First-principles data

Formula  System  Functional  Remark  Total cross section for ionization by electron impact at 70 eV [Å²]  Total cross section for ionization by electron impact at 100 eV [Å²]  Total cross section for ionization by electron impact at 200 eV [Å²]  Total cross section for ionization by electron impact at 500 eV [Å²]  Total cross section for ionization by electron impact at 1000 eV [Å²]
gaseous SiCl(OEt)  name: chloro(ethoxo)silicon  binary-encounter-Bethe (BEB) theory on Hartree-Fock orbitals with an ωB97M-V threshold  not checked against measurements  12.6  12.2  9.69  5.66  3.43
gaseous TaO2  name: tantalum dioxide  binary-encounter-Bethe (BEB) theory on Hartree-Fock orbitals with an ωB97M-V threshold  not checked against measurements; Hartree-Fock's electronic state may differ from DFT's  7.20  7.20  6.01  3.70  2.29
gaseous AlO(OH)  name: hydroxooxoaluminium  binary-encounter-Bethe (BEB) theory on Hartree-Fock orbitals with an ωB97M-V threshold  not checked against measurements  6.39  6.34  5.21  3.15  1.93
gaseous SiH2(NCO)  name: dihydrido(isocyanato)silicon  binary-encounter-Bethe (BEB) theory on Hartree-Fock orbitals with an ωB97M-V threshold  not checked against measurements  7.73  7.62  6.16  3.67  2.24
gaseous IrH  name: iridium monohydride  binary-encounter-Bethe (BEB) theory on Hartree-Fock orbitals with an ωB97M-V threshold  not checked against measurements; Hartree-Fock's electronic state may differ from DFT's  7.48  7.15  5.64  3.32  2.02
gaseous MnCl(CO)4  name: tetracarbonylchloromanganese  binary-encounter-Bethe (BEB) theory on Hartree-Fock orbitals with an ωB97M-V threshold  not checked against measurements; its ionization threshold is unsure; Hartree-Fock's electronic state may differ from DFT's  15.3  15.8  13.7  8.71  5.46
gaseous MoCl2  name: molybdenum dichloride  binary-encounter-Bethe (BEB) theory on Hartree-Fock orbitals with an ωB97M-V threshold  not checked against measurements; Hartree-Fock's electronic state may differ from DFT's  11.1  10.7  8.35  4.86  2.93
gaseous ZrCl3(OPh)  name: trichloro(phenoxo)zirconium  binary-encounter-Bethe (BEB) theory on Hartree-Fock orbitals with an ωB97M-V threshold  not checked against measurements; Hartree-Fock's electronic state may differ from DFT's  25.1  24.6  19.7  11.6  7.04
gaseous WF2  name: tungsten difluoride  binary-encounter-Bethe (BEB) theory on Hartree-Fock orbitals with an ωB97M-V threshold  not checked against measurements; Hartree-Fock's electronic state may differ from DFT's; a ground state's spin is unsure  6.20  6.30  5.43  3.45  2.17
gaseous TeH(iPr)  name: hydrido(isopropyl)tellurium  binary-encounter-Bethe (BEB) theory on Hartree-Fock orbitals with an ωB97M-V threshold  not checked against measurements  13.7  12.9  9.78  5.54  3.31
gaseous SiHFCl  name: chlorofluorosilyl radical  binary-encounter-Bethe (BEB) theory on Hartree-Fock orbitals with an ωB97M-V threshold  not checked against measurements  7.00  6.86  5.50  3.27  1.99
gaseous SiCl3(NEt2)  name: trichloro(diethylamino)silane  binary-encounter-Bethe (BEB) theory on Hartree-Fock orbitals with an ωB97M-V threshold  not checked against measurements  23.6  23.0  18.1  10.5  6.37